Calculated properties

amorphous In-Ga-Zn-O (In:Ga:Zn = 1:1:4), O atom (bonded to 1 In and 3 Zn; 3.58 Å from the defect) at interstitial H (charge -1; as H on metal; nearest metals Zn at 1.9 Å, In at 1.9 Å, Zn at 2.2 Å, Zn at 2.5 Å and Zn at 3.2 Å) / LAK on r²SCAN geometries (remark: such values missed their lab check; a learned potential made the glass; usually not the lowest form at this charge; includes a lasting rearrangement of the glass; the sign means little, as η is near 1) / oxygen-17 quadrupolar coupling C_Q -2.36 MHz